{"formula": "freestanding (-111)-oriented monoclinic Hf0.5Zr0.5O2 (P21/c) thin film with a thickness of 2 cation layers", "case": "Hf and Zr alternating plane by plane, 4 surface O swapped for 2 F apiece on each side of a cell of area 44 Å²", "xc": "r²SCAN+rVV10", "remark": "not checked against measurements; it may have no barrier to the lower form; only metastable; the k-mesh can miss a band edge", "electron affinity (from the bulk band edge, face with the higher vacuum level) [eV]": 5.95, "electron affinity (from the bulk band edge, face with the lower vacuum level) [eV]": 5.41}
{"formula": "a free-standing (110) film of 8 cation layers cut from monoclinic (P21/c) HfO2", "case": "with 3 NH3 taken up on each face per 38 Å² cell", "xc": "one-shot HSE06 on r²SCAN+rVV10 orbitals and geometries", "remark": "not checked against measurements; some molecules are loosely bound and turn easily; sensitive to the arrangement of H; the k-mesh can miss a band edge", "electron affinity (from the bulk band edge, mean of both faces) [eV]": 0.47}
{"formula": "Pca2_1 ZrO2 (101) slab in vacuum (4 cation layers)", "case": "polarized along c, with OH⁻ and H⁺ bound to the positive and negative surfaces respectively, each at a coverage of 1 per 37 Å²", "xc": "HSE06 on r²SCAN+rVV10 geometries", "remark": "not checked against measurements; sensitive to the arrangement of H; the k-mesh can miss a band edge", "electron affinity (from the bulk band edge, polarization's positive face) [eV]": 1.56, "electron affinity (from the bulk band edge, polarization's negative face) [eV]": 1.74}